Within r²SCAN, NbO₂I [Pnma] is found to have a crystallographic density Dx of 5.22 g/cm3, an energy relative to the most stable decomposition products of -16 meV/atom and a cohesive energy per atom of 5.55 eV per atom.